Simulation summary

According to r²SCAN, the recoil ejection of SiF from the surface of initially bare β-Si3N4(10-10), then modified (added HF: 0.8 per nm²) (T = 0 K, supercell area 1.32 nm², outward normal recoil of the whole SiF species, with its Si atom 1.58 Å deeper than the topmost atom and 3 Si–N bonds to the surface) has a mean length of its Si-N bonds to the surface (before the kick) of 1.72 Å, a Si-F bond length within the group (before the kick) of 1.59 Å, a total Bader charge of the group (before the kick) of 2.29 e, a Bader charge of the kicked Si (before the kick) of 3.14 e and a mean Bader charge of the N bonded to it (before the kick) of -2.30 e.